Hf3P2 in Pnma, r2SCAN-relaxed structure, b < c < a; LAK + Boltzmann transport with a constant mean free path (remark: the same calculation in r2SCAN missed its lab check); apparent carrier concentration from the magnitude of the mean Hall coefficient at 295 K 0.513 ×10²² cm⁻³; Hall-effect mobility at 295 K per nm of carrier mean free path 4.31 cm²/Vs
an O vacancy in amorphous In-Ga-Zn oxide (In:Ga:Zn = 5:1:6), mean over sites; HSE06 hybrid DFT (remark: a learned potential made the glass; probably too shallow; leaves out levels buried in the valence band, so may be too shallow; some of its traps are shallow in r2SCAN, and may ionise in a larger cell); occupied KS defect level relative to the CBM, charge state 0 -0.99 eV
Pca2_1 ZrO2 (010) slab in vacuum (6 cation layers), polar c axis, optimized in-plane lattice constants, as-cut surface areas used, unpassivated; r²SCAN+rVV10 (remark: not checked against measurements); bulk-normalized polar displacement at the slab center (component along the bulk polarization) 109 %; magnitude of the cation off-centring relative to the anions, parallel to the surface, at the centre of the film 0.314 Å; magnitude of the relative cation–anion displacement along the surface normal in the middle of the slab 0.000 Å
gaseous Ni(CO)3(py), name: tricarbonyl(pyridine)nickel; binary-encounter-Bethe (BEB) theory on Hartree-Fock orbitals with an ωB97M-V threshold (remark: not checked against measurements; its ionization threshold is unsure; Hartree-Fock's electronic state may differ from DFT's); Maxwellian-averaged ionization rate coefficient at an electron temperature of 2 eV 7.3e-16 m³/s; Maxwellian-averaged ionization rate coefficient at an electron temperature of 3 eV 4.3e-15 m³/s; Maxwellian-averaged ionization rate coefficient at an electron temperature of 5 eV 2.4e-14 m³/s; Maxwellian-averaged ionization rate coefficient at an electron temperature of 10 eV 1.3e-13 m³/s